Computed values

Compound & Space group & System & Theory & Remark & Result \\
\hline
cubic O$_6$Pb$_2$SnTi & No. 225 & - & TPSS & - & computed energy band gap 2.56 eV \\
orthorhombic H$_2$O$_4$Te & No. 19 & - & PBE0@PBE & - & computed energy band gap 4.23 eV \\
monoclinic Si$_4$Sn & No. 5 & - & GFN1-xTB (tight binding) & - & average volume per atom 23.5 Å³ per atom \\
trigonal C$_2$PbSi & No. 156 & - & PET-OMat-S (machine-learned potential) & - & lowest zone-center optical phonon frequency (negative if imaginary) 137.2 cm⁻¹ \\
hexagonal AlAs$_3$La$_2$ & No. 187 & - & PBEsol & - & E$_f$ -0.86 eV/atom \\
trigonal C$_3$Ta$_2$Ti & No. 164 & - & PBEsol & doubtful: it includes the strain energy of another functional's geometry & E$_f$ -0.78 eV/atom \\
rhombohedral As$_2$BGa & No. 160 & - & PBEsol+SOC & doubtful: the gap is so narrow that the bands may be crossed or inverted & computed lowest direct bandgap 0.090 eV \\
MnTiO3 & Imma & - & PBEsol+U & not the ground state & magnetic moment 1.00 μB/atom \\
orthorhombic FeMn$_2$Ni$_4$Pt & No. 25 & - & MACE-MPA-0 (machine-learned potential) & - & E$_f$ -0.15 eV/atom \\
cubic Cu$_2$Na & No. 227 & - & optB88-vdW & - & incompressibility 68 GPa \\
rhombohedral Ag$_2$PSe & No. 166 & - & PBEsol & - & D(E) averaged from about 0.2 eV below to about 0.2 eV above E$_F$ 0.501 states/eV per atom; average band velocity magnitude at E$_F$ 7.239 10⁵ m/s \\
hexagonal Al$_2$SSe & No. 187 & (0001)-plane biaxial strain: -1.6% & PBEsol0 & - & computed energy band gap 2.75 eV \\